First-principles data

Task: estimate the r²SCAN result for Pd₄SiP (I4₁/amd).
Answer: volume 15.4 Å^3/atom

Q: What does r²SCAN give for a neutral zirconium-on-molybdenum antisite (Zr_Mo) (14-fold site) in ZrTa₅Mo₆ (C2/m) (24-atom simulation cell)?
A: The largest displacement magnitude among host-lattice atoms is 0.086 Å.

Q: What does GGA-PBEsol give for a (110) film of Sr5MgIn4 (about 9 Å thick)?
A: The a is 5.719 Å, the unit-cell edge length b is 19.94 Å, the average nearest-neighbour interatomic distance is 3.425 Å and the distance between the outermost atomic planes is 5.803 Å.

Task: estimate the HSE result for a neutral yttrium-on-sodium antisite (Y_Na) (site 1 of 2) in Na₂YScSe₄ (P2/m) (32-atom supercell, referenced to the pure elements) (remark: doubtful: it includes the strain energy of another functional's geometry).
Answer: ΔEf 0.15 eV

Q: What does GGA-PBEsol give for V substituting for Ni (site 2 of 2) in ScSbNi2O6 (R3) (1 in 8)?
A: The total magnetic moment per cell is 0.995 Bohr magnetons.

Q: What does HSE give for the (112̄0) face of Zr₄Sn₂CN (P3̄m1) (8.3 Å thick film)?
A: The DOS within ~0.2 eV of EF is 0.364 states/eV per atom.

Task: estimate the HSE result for vanadium at the tin position in wurtzite-stannite Ag₂HgSnS₄ (1 in every 4 substituted) (remark: doubtful: it includes the strain energy of another functional's geometry).
Answer: ΔE_sub -1.31 eV

Q: What does HSE give for potassium at the calcium position (K_Ca) in orthorhombic calcium metagermanate perovskite (K doping level: 12.5%)?
A: The computed largest energy gap near the Fermi level is 3.398 eV and the computed E_LUMO − E_HOMO is 0.000 eV.